{"formula": "Ta3Se8", "sg": "R-3, No. 148", "xc": "DFT-r2SCAN", "calculated bandgap energy [eV]": 0.00}
{"formula": "ZrVN2", "sg": "R-3m", "xc": "WC", "electronic DOS in a window of about ±0.2 eV centered on the Fermi energy [states/eV per atom]": 0.481, "average Fermi velocity [10⁵ m/s]": 4.521}